DFT results

- Mg$_{5}$S$_{4}$Te in #119, biaxial ε$_{∥}$ = +0.75%, (001) plane: GGA-PBEsol E(ε) − E(0) 0.320 meV per atom, average in-plane stress (σ$_{xx}$ + σ$_{yy}$)/2 (tensile > 0) 0.277 GPa
- Zn$_{3}$Sr$_{2}$ in #71: MACE-MPA-0 (machine-learned potential) bulk modulus 28 GPa
- Nb$_{3}$Sc in #194: GGA-PBEsol D(E) averaged from about 0.2 eV below to about 0.2 eV above E$_{F}$ 1.301 states/eV per atom
- Ga5PAs3Sb in R3m: PET-OMat-S (machine-learned potential) bulk modulus 57 GPa